First-principles data

r²SCAN+rVV10 predicts that Ca3At2I4 in P-1 (remark: doubtful: it includes the strain energy of another functional's geometry) has a mixing energy relative to CaAt2 and CaI2 in the P-3m1 structure of 1.082 meV atom⁻¹.